DFT results

According to RPBE on r²SCAN geometries, Fe on Ti's site in TiB2 (P6/mmm) (rich limits set by the pure elements or spontaneous vacancies, ignoring other compounds) (remark: not checked against measurements; may not be converged with the cell's size) has a solution energy (Ti-rich, Fe from bulk Fe) of 3.50 eV and a solution energy (B-rich, Fe from bulk Fe) of 0.39 eV.
At the HSE level, Ca on Ga's site next to Mn on Ga's site in wurtzite GaN (P63mc) (charge -1, spin 2, about Cs symmetry, nucleus: Mn with 4 N at 1.87 to 2.04 Å, part of the defect and with the most spin) shows a net spin on the atom (in its Voronoi cell) of 3.798 electrons, a net s spin on the atom (in its PAW sphere) of 0.025 electrons, a net p spin on the atom (in its PAW sphere) of 0.054 electrons and a net d spin on the atom (in its PAW sphere) of 3.631 electrons.
At the r²SCAN level, chromium on the zirconium site in orthorhombic PbZrO3 shows a local moment on the Cr atom (charge 0, in its PAW sphere) of 1.89 μB, a local moment on the Cr atom (charge -1, in its PAW sphere) of 2.62 μB and a local moment on the Cr atom (charge -4, in its PAW sphere) of 3.25 μB.
According to harmonic transition-state theory on rev-vdW-DF2, the reaction TiF4* → TiF3* + F* on Al-terminated γ-TiAl(110) precovered with 8.8 CH3 per nm² (1.37 nm² cell) (remark: this method missed its lab check on clean surfaces' barriers; the surface itself rearranges; the layer rearranges into a higher form than its reference, and a lower one may exist; the layer has a lower arrangement that the search missed; the barrier may be too high, as the path starts above the reactants' lowest state; the search may have missed a lower arrangement of the layer; may include a further rebuilding of the surface; the layer is metastable; may be too fast, as any rise to the separated fragments isn't counted) has a log10 of the forward rate constant in s⁻¹ (200 °C) of -2.6, a log10 of the forward rate constant in s⁻¹ (300 °C) of 0.1 and a log10 of the forward rate constant in s⁻¹ (400 °C) of 2.0.
According to DD-RSH-CAM, a gold interstitial defect in cubic CdS (F-43m) has a distance from the Au atom to its nearest neighbour, S (charge +1) of 2.29 Å.
According to RPBE at r²SCAN's lattice, a complex of a substitutional aluminum dopant and a native carbon interstitial in diamond (C) (charge -2, Cs symmetry, local vibrational mode: the 3rd highest of 5 found about its light atoms, mostly of atoms other than the defect's C) (remark: the defect has a further local mode, which wasn't calculated) has a harmonic wavenumber of 1489 cm-1.
At the r²SCAN level, CoAl (Pm-3m) (under a constant hydrostatic tension of 2 GPa, in tension along [111], other stresses relaxed, stress and strain counted from the hydrostatic state) (remark: not checked against measurements; run without spin, though a magnetic state lies lower at the highest stress) shows an ideal tensile strength (first peak of the true stress) of 32.1 GPa and an engineering tensile strain at the peak stress of 25 %.
According to HSE, an antimony interstitial defect in cubic Y2O3 (Ia-3) (in the lowest form on its migration path) (remark: a rival form or path lies close; not checked against measurements) has a relaxation volume (charge -1, Fermi level at the valence band top) of 29.0 Å³ and a relaxation volume (charge -1, Fermi level at the conduction band bottom) of 24.4 Å³.
According to r²SCAN+rVV10, Be and Si co-doped wurtzite AlN (16.7% and 16.7% of cation sites, respectively) (stress-free, one quasi-random Al32Be8Si8N48 cell) has a mean bond length of N of 1.836 Å.
At the rev-vdW-DF2 with HSE06 band edges level, manganese on the aluminum site in CuAu-ordered Ga0.5Al0.5As (an ordered alloy, with the pure elements as reservoirs) (remark: not checked against measurements) shows a formation energy with Fermi level in mid gap of 1.53 eV and a most stable charge with Fermi level in mid gap of -1 e.
According to RPBE on r²SCAN geometries, W migration by the vacancy mechanism in Ag (Fm-3m) (on Ag's site, paired with a vacancy of Ag) (remark: the same calculation in r2SCAN missed its lab check on differences between solutes) has an activation energy of diffusion with equilibrium vacancies of 1.73 eV and an activation energy of diffusion at a fixed vacancy concentration of 1.09 eV.
At the r²SCAN+rVV10//rev-vdW-DF2 level, solid Lu(C10H10F7O2)3(bipy) (C10H10F7O2 has SMILES CC(C)(C)C(=O)C=C([O-])C(F)(F)C(F)(F)C(F)(F)F) (molecular crystal, space group P21/c, 4 formula units per primitive cell, hypothetical packing copied from the Dy analogue) (remark: the same calculation in rev-vdW-DF2 missed its lab check on differences between like compounds) shows a static sublimation energy (no vibrations) of 222.3 kJ/mol and a sublimation enthalpy at 298 K (estimated as the static energy minus 2RT) of 217.4 kJ/mol.
At the r²SCAN+rVV10 level, a gain peak (mostly the antisymmetric Si-O stretch of O bonded to two Si) in the infrared difference spectrum (after less before, reacting groups only, field normal to the surface, 20 cm-1 line width) of the step O-SiMe3* + SiH2Cl2 → O-SiH2Cl* + SiMe3Cl (earlier: SiMe3(NMe2) binds at O-H and loses NMe2 as HNMe2) on Q³ α-cristobalite SiO2(101) surface (4.9 SiOH nm⁻²) (1.6 nm² cell) (remark: not checked against measurements; the product may have lower forms) shows an infrared intensity gained (per cell, as that of one line of the same height) of 290 km/mol.
At the r²SCAN level, cleavage fracture on a (111) plane decorated with P_Si substitutional defects in Si (Fd-3m) (7.8 P per nm² or 1 per primitive cell of the plane, neutral cell, cut between atomic planes 2.36 Å apart, with P on the relaxed surface after cleaving) shows a Bader charge of P of -1.03 e, a shortest P-Si distance of 2.392 Å, a height of P above the outermost host atom of 0.89 Å and a magnetic moment of P of 0.00 μB.
According to PBEsol ΔSCF on r²SCAN+rVV10 geometries, a surface Ta atom (bonded to 10 Ta, and to F and 3 C of the adsorbate; 0.1 Å above the adsorbate-free surface's top heavy atom) beside reacted hexafluorobutadiene (split into 4 × F (on Ta) and C4F2 (on Ta)) on bare Ta(110) surface (coverage 0.81 per nm²) (remark: its lab check passed, but had no case like this; other products may be lower) has a core-level Ta 4f7/2 binding energy (from the Fermi level, calibrated to one measured line) of 22.49 eV and a core-level Ta 4f7/2 binding-energy shift (relative to the substrate's own line) of 0.92 eV.
At the harmonic transition-state theory on rev-vdW-DF2 level, the reaction Al(C2H5)2* → Al(C2H5)* + C2H5* on Al/Cu-terminated η2-CuAl(001) (axes b < c < a) (remark: this method missed its lab check on barriers) shows a log10 of the forward rate constant in s⁻¹ (200 °C) of 9.6, a log10 of the forward rate constant in s⁻¹ (300 °C) of 10.2, a log10 of the forward rate constant in s⁻¹ (400 °C) of 10.6 and a log10 of the backward rate constant in s⁻¹ (300 °C, per site at unit coverages) of 7.2.